[r2SCAN+rVV10] 2D MoS₂ (one monolayer thick) after uptake of 2.9 O atoms per nm², A = 1.40 nm² per surface cell (remark: from a provisional projection; this coverage is unstable against its neighbours, or a lower structure was missed): mean O-S ICOHP (added O bonded to 1 S) = -12.58 eV, mean O-S bond order ICOBI (added O bonded to 1 S) = 1.12